According to ωB97X-D3(BJ), the gas-phase protonolysis TS for HfI4 + HBr → HfBrI3 + HI (on the S = 0 spin surface) has a breaking Hf–I bond length of 2.90 angstrom, a Mayer bond index of the breaking Hf···I bond of 0.64, a breaking H–Br bond length of 1.73 angstrom, a Mayer bond index of the breaking H···Br bond of 0.41, a distance between the Hf and Br atoms of the bond being made of 2.69 angstrom and a MBO of the forming Hf–Br bond of 0.65.
According to hybrid DFT (HSE06), V_Si + 2 H near the Si2N2O/Si(001) interface (z = 3.5 Å into Si, with z = 0 at interface 1) (remark: one site in one model; this method missed its lab check) has a Fermi-contact term A_iso for Si-29, atom of highest spin density, q = -1 of -409.9 MHz.
At the DFT (r2SCAN) level, an O atom (bonded to 4 Ga at 1.96 to 2.06 Å) in am-Ga2O3 (melt-quench model no. 6, without defects) (remark: such values missed their lab check; a learned potential made the glass) shows a nuclear quadrupole coupling constant C_Q of ¹⁷O of -1.85 MHz and an asymmetry parameter of the nuclear quadrupole interaction of 0.46.
According to hybrid DFT (HSE06), P42/nmc tetragonal ZrO2 containing 3.12% strontium and 6.25% niobium on the metal sites (no applied stress, one SQS realization with cell contents Zr29Nb2SrO64) (remark: the same calculation in r2SCAN+rVV10 missed its lab check; the tetragonal cell is distorted, and is tetragonal only on average) has a direction-averaged clamped-strain static permittivity of 41.2, a lowest principal static dielectric constant at constant strain of 20.4, a middle principal static relative permittivity at fixed strain of 48.9 and a highest principal static k value at fixed strain of 54.3.
According to RPBE on r²SCAN geometries, Sn at an Ta site in a-Ta4N (site average) (remark: not checked against measurements; a learned potential made the glass; other atoms move most in some hops; some hops don't start from their lowest state; some hops differ from the host atom's; only 2 sites gave a value; sites were chosen for an easy hop of the host's atom) has an activation energy of the vacancy hop relative to that of Ta itself (difference in barriers minus vacancy binding) of -0.31 eV.
According to PBEsol on rescaled r²SCAN geometries, a freestanding 0.56-nm-diameter nanowire oriented along the [110] direction of Al3Hf in I4/mmm, #139 (tI8 D0₂₂ lattice, 8 atoms per period along the axis, as Al6Hf2) (remark: partly reconstructed from the ideal cut; functionals differ widely on its moments; another spin state competes) has a DOS at EF of 0.874 states/(eV atom).
At the HSE06 on r²SCAN geometries level, an O atom (bonded to 4 In; 3.61 Å from the defect) at an O vacancy (charge +2; the missing O was bonded to 4 In; nearest metals In at 2.1 Å, In at 2.4 Å, In at 2.6 Å, In at 3.1 Å and In at 3.1 Å) in amorphous In-Zn oxide (In:Zn = 5:1) (remark: such values missed their lab check; a learned potential made the glass) shows a nuclear quadrupole coupling constant C_Q of ¹⁷O of -3.01 MHz.
According to r²SCAN molecular dynamics, the recoil ejection of O from the surface of fluorinated m-HfO2(-111) (18.3 F/nm²) (T = 0 K, cell area A = 1.31 nm², E_recoil = 18.95 eV, outward and ⊥ surface, O bound to 4 substrate Hf atoms, height −2.94 Å relative to the topmost atom, single trajectory) has a restoring force on the oxygen atom at t = 48.35 fs of 1.08 eV/Å, a restoring force on the oxygen atom at t = 66.13 fs of 0.56 eV/Å, a restoring force on the oxygen atom at t = 89.08 fs of 0.16 eV/Å, a restoring force on the oxygen atom at t = 115.1 fs of 0.05 eV/Å and a restoring force on the oxygen atom at t = 142.24 fs of 0.02 eV/Å.
At the HSE06-D3(BJ)//r²SCAN+rVV10 level, the reaction H2(g) + C2H5* → H* + C2H6(g) (exchange with a surface group; the molecule's H atom bonds to the surface group's C atom, and the rest of the molecule stays on the surface) at a surface In atom on otherwise clean (11-20)-oriented InN surface (neighbouring N atom carrying H, lateral cell area 1.40 nm²) (remark: not checked against measurements) shows an activation barrier relative to the adsorbed state of 1.54 eV, an ETS relative to separated reactants of 1.36 eV, a reverse barrier height with respect to the products in their adsorbed state of 1.97 eV and an effective energy barrier including the desorption step (largest climb from any state to any later state) of 1.54 eV.
According to LAK on r²SCAN geometries, heavily doped Ge (Fd-3m) with V substituting for 0.781% of the host atoms (3.4×10²⁰ cm⁻³) (periodically doped with neutral impurities, r2SCAN cell parameters from before doping, excluding SOC, CB edge read at the L point) (remark: not checked against measurements) has a spin magnetic moment per dopant atom of 2.21 μB, a V magnetic moment of 2.02 μB and a spin magnetic moment on the atoms coordinating V of -0.18 μB.
At the DFT (r2SCAN) level, boron monophosphide in F-43m, #216 (tensile loading in the [110] direction, uniaxial stress state) shows a d(B–P) of the most stretched bond at tensile strain ε = 0% of 1.964 angstrom, a d(B–P) of the most stretched bond at tensile strain ε = 1% of 1.973 angstrom, a d(B–P) of the most stretched bond at tensile strain ε = 2.5% of 1.988 angstrom, a d(B–P) of the most stretched bond at tensile strain ε = 5% of 2.015 angstrom, a d(B–P) of the most stretched bond at tensile strain ε = 7.5% of 2.043 angstrom and a d(B–P) of the most stretched bond at tensile strain ε = 10% of 2.071 angstrom.
At the LC-ωPBE-D3(BJ)/SMD//B3LYP-D4 level, wet OH⁻ etch of the Si-C bond in SiF3-CH=CH2 (cluster model of low-k film, as-made or plasma-exposed) (extra explicit waters: 3, etchant: 1 M, mechanism: associative) (remark: this method missed its lab check) shows a Gibbs free energy barrier at 25 °C (largest rise from the reactants or any preceding minimum) of 130.0 kJ/mol and a per-bond log10 TST rate (rate in s⁻¹) for 1 M etchant at T = 25 °C of -10.0.
At the r²SCAN ΔSCF level, an O atom (neighbours Zn at 1.98 Å (which has 4 O), Zn at 1.98 Å (3 O), Zn at 2.08 Å (6 O), In at 2.23 Å (6 O); 2.5 Å from the defect) at an O vacancy holding one H (charge -1; as H on metal; the missing O was bonded to 1 In and 3 Zn; nearest metals Zn at 2.2 Å, Zn at 2.2 Å, Zn at 2.2 Å, In at 2.3 Å and Zn at 2.7 Å) in amorphous In-Zn oxide (In:Zn = 1:1) (remark: not checked against measurements; a learned potential made the glass; it may ionize in a larger cell; metals trap two of the electrons, and in HSE06 such forms are almost never as stable as charge +1; without the cell's charged background, about 0.2 eV higher per unit of positive charge) shows an O 1s binding energy relative to the average for oxygen in the defect-free film of -0.03 eV.
According to r²SCAN ΔSCF on r²SCAN+rVV10 geometries, a C atom (bonded to 3 H and C; 2.7 Å above the adsorbate-free surface's top heavy atom) of intact adsorbed AlEt3 on Co(0001) (clean surface) (coverage 1.19 × 10¹⁴ cm⁻²) (remark: not checked against measurements; partly dissociated, with a bond stretched by over 18%; at best metastable, as a reacted form is lower) has a core-level C 1s binding-energy shift (relative to C bonded to 3 H and C in gaseous AlEt3, after adding the adsorbate-free surface's work function) of -0.98 eV, an initial-state part of the C 1s shift (relative to C bonded to 3 H and C in gaseous AlEt3, after adding the adsorbate-free surface's work function) of 1.55 eV and a final-state (screening) part of the C 1s shift (relative to C bonded to 3 H and C in gaseous AlEt3, after adding the adsorbate-free surface's work function) of -2.53 eV.
At the LAK on r²SCAN geometries level, MgZnO2(Pmc21):Mo_Mg 12.5%, 2.6×10²¹ cm⁻³ (ordered alloy, periodic array of neutral dopants, at the undoped r2SCAN lattice, site symmetry 1, no spin-orbit coupling) (remark: not checked against measurements; the host is distorted throughout the cell; another form is close in energy, and other methods may prefer it) shows a calculated mean energy of the second-lowest majority-spin in-gap impurity band relative to the VBM of 1.99 eV, a calculated bottom of the second majority-spin impurity band from the bottom of the gap, above the valence-band edge of 1.74 eV, a calculated E_top − E_VBM of the second-lowest majority-spin impurity band in the gap of 2.10 eV, a filling of the second-lowest spin-majority impurity band within the gap of 100 %, a Mo projection of the second majority-spin impurity band up from the bottom of the gap of 54 % and a weight of the second-lowest majority-spin in-gap impurity band on the atoms neighboring Mo of 21 %.
At the harmonic transition-state theory on rev-vdW-DF2 level, the reaction cyclo[C(CH2CH3)CH2CH2CH2CH]* → cyclo[C(CH2CH3)CH2CH2CHCH]* + H* on Co/Si-terminated CoSi2(110) (remark: this method missed its lab check on barriers) shows a base-10 logarithm of the forward reaction rate constant in s⁻¹ at 200 °C of 6.3, a base-10 logarithm of the forward reaction rate constant in s⁻¹ at 300 °C of 7.5, a base-10 logarithm of the forward reaction rate constant in s⁻¹ at 400 °C of 8.3, a log10 kb (s⁻¹ per site, unit coverages) at 300 °C of 9.4 and a log10 of the probability of reaction per surface impingement from the gas at 300 °C of -1.0.
At the DFT (r2SCAN) level, a Zn atom (bonded to 4 O; 3.34 Å from the defect) at interstitial H (charge -1; as H on metal; nearest metals Zn at 1.7 Å, In at 1.8 Å, Zn at 2.7 Å, Zn at 2.8 Å and Zn at 3.0 Å) in In-Ga-Zn oxide (amorphous, 2:1:3 metal atomic ratio) (remark: not checked against measurements; a learned potential made the glass; usually not the lowest form at this charge; includes a lasting rearrangement of the glass; without the cell's charged background, about 0.2 eV higher per unit of positive charge; with the core hole its sign may differ) shows an initial-state zinc 1s core-electron binding energy minus its mean value in the film without defects of 0.39 eV and an initial-state zinc 1s core-electron binding energy minus that of the same atom without the defect of -0.02 eV.
According to DFT (r2SCAN), an In atom (bonded to 5 O; 2.97 Å from the defect) at an O vacancy holding two H (charge +2; as one H on metal and a hydroxyl; the missing O was bonded to 2 In and 1 Ga; nearest metals Ga at 1.9 Å, In at 2.3 Å, In at 2.4 Å, In at 3.4 Å and Ga at 3.5 Å) in amorphous InGaO_x (In/Ga = 1/2) (remark: such values missed their lab check, which had only other elements; a learned potential made the glass; includes a lasting rearrangement of the glass) has a QCC C_Q for In-115 of 290 MHz and an asymmetry parameter of the nuclear quadrupole interaction of 0.41.
According to HSE06-D3(BJ)//r²SCAN+rVV10 with a ωB97M-V cluster correction, the etch step (*O)SiF3 + FNO(g) → *ONO + SiF4(g) (FNO breaking the last Si-O back bond; once the site has reacted with 2 HF) on amorphous SiO2 with a surface F coverage of 4.1 nm⁻² (Si center with bond distances of 1.56, 1.57 and 1.57 Å to F and 1.60 Å to O before reaction, 1.60 Å bond cleaved, 1.45 nm² simulation cell) (remark: not checked against measurements; a better way to the gas may need less; one patch of a glass that a learned potential made; one site of one small amorphous model; the surface is metastable, as it has a lower form) has an energy required to desorb the volatile reaction product of 0.14 eV.
At the rev-vdW-DF2 + harmonic transition-state theory level, outward hopping of F at the Si termination of Mo3Si(110) (F coverage 10.3 atoms/nm² (7 per cell), most weakly bound atom moving from its most stable subsurface site (depth ≤ 2.15 Å) to its most stable surface site, the rest staying adsorbed) (remark: not checked against measurements; the saddle leads to a state with another adatom moved) shows a log10 k (k in s⁻¹) at 200 °C of 10.7, a log10 k (k in s⁻¹) at 300 °C of 11.1 and a log10 k (k in s⁻¹) at 400 °C of 11.4.
At the binary-encounter-Bethe (BEB) theory on Hartree-Fock orbitals with an ωB97M-V threshold level, gaseous CoCp(PF3) (name: (cyclopentadienyl)(trifluorophosphine)cobalt) (remark: not checked against measurements) shows a total ionisation cross section σ_ion for 8 eV electrons of 0.0496 Å², a total ionisation cross section σ_ion for 10 eV electrons of 0.577 Å², a total ionisation cross section σ_ion for 12 eV electrons of 1.46 Å², a total ionisation cross section σ_ion for 15 eV electrons of 2.71 Å², a total ionisation cross section σ_ion for 20 eV electrons of 5.48 Å² and a total ionisation cross section σ_ion for 30 eV electrons of 10.9 Å².
At the PBEsol on r²SCAN geometries level, interstitial Cd diffusion in Ti2CN in I4_1/amd, #141 (alloy with an ordered atomic arrangement) (remark: not checked against measurements) shows an Em along [100] of 2.15 eV, a migration barrier in all three dimensions of 2.47 eV, a highest saddle-point energy along the Cd diffusion path relative to bulk Cd of 13.73 eV, a ΔE (true interstitial − most stable form, on a host atom's site) of 1.34 eV and an activation energy for migration as a true interstitial, with no stop on a host atom's site of 0.81 eV.
At the DFT-PBEsol level, the fcc Cu(111) / L12 Ni3Si(111) junction (stacking listed from the bottom, 4:1 coincidence supercell, up to 1.6% strain, close-packed rows aligned) (remark: the same calculation in r2SCAN missed its lab check; an idealized interface) shows an interfacial work of adhesion, Ni3Si overlayer on Cu of 3.60 J/m².
At the r²SCAN+rVV10 level, a C atom (bonded to 3 H and N; one of 6 alike) of intact adsorbed HfCp(NMe2)3 on bare Ge(100), with buckled dimers (p(2×2)) (coverage 0.78 per nm²) (remark: partly dissociated, with a bond stretched by over 18%) shows a shortest C–H bond length of 1.09 angstrom, a longest C–H bond of 1.10 angstrom, an interatomic distance between bonded C and N atoms of 1.49 angstrom and a height h above the top non-H atom of the adsorbate-free slab of 0.9 angstrom.